Relaxed structures from a DFT study of a 6-layer stack of WSe2 in AbA BcB CaC AbA CaC AbA stacking; sites lettered from the bottom, anions in capitals

They can include metastable forms, forms that only their symmetry keeps from distorting, and reference structures, such as a clean host or a free molecule. Many lattices were held, and may come from another functional.

A free-standing sheet (12 Se and 6 W atoms), relaxed in r2SCAN+rVV10:
18
Lattice="2.8606 -1.6516 0 2.8606 1.6516 0 0 0 51" pbc="T T F"
Se 0 0 7.319
W 1.907 0 8.985
Se 0 0 10.654
Se 1.907 0 13.93
W 3.814 0 15.596
Se 1.907 0 17.265
Se 3.814 0 20.532
W 0 0 22.199
Se 3.814 0 23.867
Se 0 0 27.133
W 1.907 0 28.801
Se 0 0 30.468
Se 3.814 0 33.735
W 0 0 35.403
Se 3.814 0 37.071
Se 0 0 40.347
W 1.907 0 42.014
Se 0 0 43.681

A free-standing sheet (12 Se and 6 W atoms), relaxed in rev-vdW-DF2:
18
Lattice="2.857 -1.6495 0 2.857 1.6495 0 0 0 51" pbc="T T F"
Se 0 0 7.416
W 1.905 0 9.101
Se 0 0 10.79
Se 1.905 0 13.973
W 3.809 0 15.66
Se 1.905 0 17.349
Se 3.809 0 20.532
W 0 0 22.219
Se 3.809 0 23.909
Se 0 0 27.092
W 1.905 0 28.78
Se 0 0 30.468
Se 3.809 0 33.651
W 0 0 35.339
Se 3.809 0 37.028
Se 0 0 40.211
W 1.905 0 41.898
Se 0 0 43.585

A free-standing sheet (12 Se and 6 W atoms), relaxed in optB86b-vdW:
18
Lattice="2.855 -1.6483 0 2.855 1.6483 0 0 0 51" pbc="T T F"
Se 0 0 7.375
W 1.903 0 9.062
Se 0 0 10.752
Se 1.903 0 13.948
W 3.807 0 15.636
Se 1.903 0 17.326
Se 3.807 0 20.524
W 0 0 22.211
Se 3.807 0 23.901
Se 0 0 27.099
W 1.903 0 28.788
Se 0 0 30.476
Se 3.807 0 33.674
W 0 0 35.363
Se 3.807 0 37.052
Se 0 0 40.25
W 1.903 0 41.938
Se 0 0 43.626

A free-standing sheet (12 Se and 6 W atoms), relaxed in LDA:
18
Lattice="2.8167 -1.6262 0 2.8167 1.6262 0 0 0 51" pbc="T T F"
Se 0 0 7.759
W 1.878 0 9.429
Se 0 0 11.103
Se 1.878 0 14.179
W 3.756 0 15.851
Se 1.878 0 17.525
Se 3.756 0 20.61
W 0 0 22.282
Se 3.756 0 23.956
Se 0 0 27.043
W 1.878 0 28.716
Se 0 0 30.388
Se 3.756 0 33.475
W 0 0 35.148
Se 3.756 0 36.821
Se 0 0 39.9
W 1.878 0 41.572
Se 0 0 43.243
